{"formula": "orthorhombic ordered NiGe₀.₅Si₀.₅", "sg": "Pmn2₁", "case": "(100)-oriented surface, 6.8 Å film", "xc": "AM05", "remark": "doubtful: it includes the strain energy of another functional's geometry", "E_surf [J/m^2]": 2.0}